K2NaIrH6 [Fm-3m, cubic], +1.6% (110) biaxial strain, out-of-plane dimension fixed / DSH / calculated smallest direct gap 5.831 eV